Calculated properties

| compound | system | method | remark | initial-state Zn 1s binding energy relative to the average for zinc in the defect-free film [eV] | Zn 1s binding energy shift without final-state effects, relative to the same atom in the absence of the defect [eV] |
|---|---|---|---|---|---|
| amorphous Ga-Zn-O with Ga:Zn = 1:1 | Zn atom (with a share of the trapped electrons; neighbours O at 1.99 and 2.01 Å; nearest metal Ga at 2.41 Å; 2.21 Å from the defect) at an O vacancy holding one H (charge -1; as H on metal; the missing O was bonded to 2 Ga and 2 Zn; nearest metals Zn at 1.9 Å, Ga at 2.1 Å, Ga at 2.1 Å, Zn at 2.2 Å and Zn at 3.2 Å) | r2SCAN | not checked against measurements; a learned potential made the glass; metals trap two of the electrons, and in HSE06 such forms are almost never as stable as charge +1; without the cell's charged background, about 0.2 eV higher per unit of positive charge; with the core hole its sign may differ | 0.84 | 0.46 |
| amorphous In-Ga-Zn-O (In:Ga:Zn = 1:1:2) | Zn atom (bonded to 4 O; 2.40 Å from the defect) at interstitial H (charge -1; as a hydroxyl; nearest metals Zn at 2.3 Å, Zn at 2.4 Å, In at 2.5 Å, Zn at 2.8 Å and Zn at 3.1 Å) | r2SCAN | not checked against measurements; a learned potential made the glass; metals trap two of the electrons, and in HSE06 such forms are almost never as stable as charge +1; without the cell's charged background, about 0.2 eV higher per unit of positive charge; with the core hole its sign may differ | 0.07 | 0.03 |
| amorphous In-Zn-O with In:Zn = 1:1 | Zn atom (bonded to 4 O; 3.44 Å from the defect) at an O vacancy (charge 0; the missing O was bonded to 2 In and 1 Zn; nearest metals In at 1.7 Å, Zn at 1.7 Å, In at 1.8 Å, Zn at 3.4 Å and Zn at 3.5 Å) | r2SCAN | not checked against measurements; a learned potential made the glass; with the core hole its sign may differ | 0.12 | 0.07 |
| low-density non-crystalline InGaZnO₄ (mass density 4.75 g/cm³) | Zn atom (bonded to 4 O; 3.31 Å from the defect) at interstitial H (charge +1; as a hydroxyl; nearest metals Ga at 2.4 Å, In at 2.6 Å, Zn at 2.8 Å, Ga at 3.2 Å and Zn at 3.3 Å) | r2SCAN | not checked against measurements; a learned potential made the glass; without the cell's charged background, about 0.2 eV higher per unit of positive charge; with the core hole its sign may differ | 0.35 | 0.16 |